Simulation summary

Task: estimate the r2SCAN+rVV10 result for an isolated slab with 5 metal-atom layers built from bulk ferroelectric Pca21 HfO$_2$ in the (111) orientation (polar along c, each face carrying 1 × 2 F in place of 1 O per 45 Å²) (remark: not checked against measurements; includes the effect of the field from its faces' net charge).
Answer: slab excess energy over the bulk crystal and isolated HF and H$_2$O at 0 K, divided by the combined area of both faces 0.870 J/m^2, energy with respect to the bulk monoclinic (P21/c) phase and isolated HF and H$_2$O molecules at 0 K 288.7 meV per cation and energy of the exchange reaction between the bare film and HF, evolving H$_2$O, per O replaced by 2 F (negative if exothermic) -2.503 eV

Q: What does LDA on r2SCAN+rVV10 geometries give for an isolated slab with 8 metal-atom layers built from bulk ferroelectric Pca21 ZrO$_2$ in the (101) orientation (c is the polar axis, no adsorbates, in-plane lattice allowed to relax, areas and surface polarity labels refer to the as-cut slab) (remark: not checked against measurements; the film left that phase as it relaxed, and what it became depends on the search)?
A: The slab energy in excess of the bulk crystal divided by the total area of both surfaces is 1.875 J/m^2, the excess energy over the monoclinic bulk crystal (space group P21/c) is 582.4 meV per cation and the vacuum level offset ΔE$_{vac}$ (positive polar face minus negative polar face) is -0.96 eV.

Q: What does PBEsol on r2SCAN+rVV10 geometries give for a free-standing (011) film of 8 cation layers cut from polar orthorhombic (Pca21) Hf0.5Zr0.5O2 (polar axis c, Hf and Zr in alternate planes, with 1 × (O replaced by 2 F) on each face per 37 Å² cell, faces named by its polarization as cut) (remark: not checked against measurements; the film left that phase as it relaxed, and what it became depends on the search)?
A: The slab excess energy over the bulk crystal and isolated HF and H$_2$O at 0 K, divided by the combined area of both faces is 0.432 J/m^2, the energy with respect to the bulk monoclinic (P21/c) phase and isolated HF and H$_2$O molecules at 0 K is 181.7 meV per cation and the vacuum level offset ΔE$_{vac}$ (positive polar face minus negative polar face) is -0.03 eV.